Calculated properties

the aqueous half-reaction [WO3(OH)]⁻ + 2 H2O + e⁻ ⇌ [WO(OH)5]²⁻ / r²SCAN-D4/SMD//B3LYP-D4 with 12 explicit outer waters (remark: the method's mean absolute error on like measurements is 0.30 V) / standard reduction potential vs. SHE -1.41 V